Computed values

r2SCAN+rVV10 predicts that caesium tetrachloromercurate [P21212] has a ΔEf of -1.70 eV/atom.

r²SCAN gives LiRu2Si [Fm-3m] a D_calc of 8.23 g cm⁻³, a formation energy with respect to competing phases of 81 meV atom⁻¹, an atomisation energy per atom of 5.05 eV/atom and a density of states at the Fermi level of 0.89 per eV per atom.

r²SCAN gives B2CNd [Pbam] a ρ(300 K) of 36.9 μΩ·cm.

r2SCAN+U predicts that F6InMgMo [Imma] has a volume per atom of 16.8 Å^3/atom.

r2SCAN+rVV10 predicts that IrLiSe2 [R-3m] has a ΔEf of -0.67 eV/atom.

r2SCAN+rVV10 predicts that ReS8TaW2 [Pmmn] has a D_calc of 7.51 g cm⁻³, a formation energy with respect to competing phases of -18 meV atom⁻¹ and an atomisation energy per atom of 5.78 eV/atom.

r2SCAN+rVV10 predicts that Na4Li2WNiAs4 [I222] has a net spin moment of 0.00 Bohr magnetons per atom.

r2SCAN with independent particles and HSE06's gap, where absorption reaches 1 per μm gives BrF4SiY [P21/m] an optical absorption edge taken at α = 1 μm⁻¹ of 3.05 eV.

r2SCAN, from the optical spectrum predicts that Ca7LaPt2 [C2/m] (wavelength: 633, thickness: 10) has a conduction-electron plasma energy of 2.08 eV.

r2SCAN+U gives normal spinel Mg2TiO4 [Fd-3m] a shear modulus μ of 88 GPa and a tensile modulus of 225 GPa.

When VO2 (phase not stated) is measured, the band gap is 0.61 eV (semiconducting phase, from analysis of transport data, electrical measurements). r2SCAN+U predicts that paramontroseite vanadium(IV) oxide [Pnma] has a theoretical electronic band gap of 0.91 eV.

r²SCAN gives HfN6Y5 [C2/m] a theoretical electronic band gap of 0.00 eV.

r²SCAN predicts that Ge4HgTe5 [P3m1] has an ε∞ (r2SCAN) of 35.19.

PBEsol predicts that Bi4FeMn3 [P-3m1] has a smallest principal value of the phonon-limited resistivity tensor at room temperature of 21.23 μΩ·cm, a mean spin polarisation of the phonon-limited current of 84 %, a magnitude of the average transport spin polarization (electron–phonon scattering only) of 84 % and a phonon-limited current spin polarization P, maximized over direction of 90 %.

r2SCAN+U gives CuO7Ta2Zn [Pca21] a net spin moment of 0.00 Bohr magnetons per atom.

r²SCAN predicts that the AlAuMg (110) surface [P4/nmm] has a WF of 4.17 eV.

r²SCAN gives the O4Sc3 (110) surface [Cmmm] a WF of 3.72 eV.

r²SCAN gives ZnGaGeN3 [C2221] (temperature: 300, carriers: electrons, doping: 19) an AMSET electron mobility along the second-best axis at room temperature of 1478 cm² V⁻¹ s⁻¹, a ratio of POP to total scattering rate for electrons in the pristine crystal at room temperature of 87 %, an electron POP scattering rate at room temperature (undoped crystal) of 5.5 per ps, an electron drift mobility μ computed using AMSET at a carrier density of 10¹⁹ cm⁻³ and 300 K of 345 cm² V⁻¹ s⁻¹, an electrical conductivity σ calculated with AMSET for 10¹⁹ cm⁻³ electron doping at room temperature of 553 S/cm and an AMSET-calculated best-axis power factor (PF) at room temperature, maximized over electron concentration of 6.5 μW/(cm K²).

r²SCAN predicts that the antifluorite Be2Si (331) surface has a WF of 4.41 eV.

r2SCAN+rVV10 predicts that wurtzite gallium(III) antimonide [P63mc] has a volume per atom of 28.4 Å^3/atom.

Boltzmann equation in PET-MAD, on a structure that the potential relaxed and DFT didn't gives Ag3Cd3Ga11Te20 [R3] (temperature: 300) a relative weight of the Wigner coherence term in κ_lat at room temperature (BTE with an ML interatomic potential) of 19.55 %, a MLIP-BTE ratio of four-phonon to total scattering for heat-conducting modes at room temperature of 20.4 %, a mean free path above which phonons carry half of the heat at room temperature (Boltzmann transport, machine-learned potential) of 86.7 nm, a κL along a at room temperature (MLIP, BTE) of 0.50 W m⁻¹ K⁻¹, a lattice thermal conductivity κb at room temperature from BTE calculations with an ML potential of 0.50 W m⁻¹ K⁻¹ and a c-axis lattice thermal conductivity at room temperature from the Boltzmann transport equation with a machine-learned potential of 0.59 W m⁻¹ K⁻¹.

r²SCAN predicts that the (111) surface of CrAlGe [Fdd2] has an E_surf of 1.23 J/m^2.

r²SCAN predicts that silver monoxide [P6222] has a net spin moment of 0.00 Bohr magnetons per atom.

r²SCAN predicts that BeO2Zn [Pna21] has a D_calc of 4.91 g cm⁻³, a formation energy with respect to competing phases of 27 meV atom⁻¹ and an atomisation energy per atom of 5.02 eV/atom.

r²SCAN predicts that Cs4Ga12HgP4Sb6 [R3] has a volume per atom of 26.6 Å^3/atom.

r²SCAN predicts that SSc2Si [Cmcm] has a D_calc of 3.48 g cm⁻³, a formation energy with respect to competing phases of 0 meV atom⁻¹, an atomisation energy per atom of 5.42 eV/atom and a density of states at the Fermi level of 0.44 per eV per atom.

r²SCAN predicts that BiMgO8SbTe [C2] has a ΔEf of -1.63 eV/atom.

r²SCAN gives the CdHg5S6 (33-1) surface [Cm] an E_surf of 0.28 J/m^2.

PBEsol predicts that the HMo4N3 (21-30) surface [P63/mmc] has an E_surf of 2.22 J/m^2.

Boltzmann equation in PET-MAD, on a structure that the potential relaxed and DFT didn't predicts that BeGe3O7 [Cmcm] (temperature: 300) has a relative weight of the Wigner coherence term in κ_lat at room temperature (BTE with an ML interatomic potential) of 1.60 %, a MLIP-BTE ratio of four-phonon to total scattering for heat-conducting modes at room temperature of 2.8 %, a mean free path above which phonons carry half of the heat at room temperature (Boltzmann transport, machine-learned potential) of 80.0 nm, a κL along a at room temperature (MLIP, BTE) of 42.26 W m⁻¹ K⁻¹, a lattice thermal conductivity κb at room temperature from BTE calculations with an ML potential of 14.88 W m⁻¹ K⁻¹ and a c-axis lattice thermal conductivity at room temperature from the Boltzmann transport equation with a machine-learned potential of 23.61 W m⁻¹ K⁻¹.

DD-r2SCANH with spin-orbit coupling gives Br3Cl3INb3Te [P3m1] a lowest direct band-to-band transition energy minus band gap in DD-r2SCANH of 0.00 eV.

HSE06 gives FeZrTe [F-43m] a theoretical electronic band gap of 1.78 eV.